{"formula": "SiMe3Cl adsorbed on hydroxylated monoclinic ZrO2(-111), with 2.3 terminal OH, 2.3 bridging OH and 2.3 H2O per nm²", "case": "coverage 0.75 per nm², intact", "xc": "r2SCAN+rVV10", "remark": "at best metastable, as a reacted form is lower in r2SCAN+rVV10", "shortest Cl_ads–Zr_surf bond distance [Å]": 3.06, "minimum H-bond length, surface O-H···Cl (H···acceptor distance) [Å]": 2.57, "largest Δr(Si–Cl) upon adsorption [Å]": 0.043, "largest Δr(Si–C) upon adsorption [Å]": -0.012}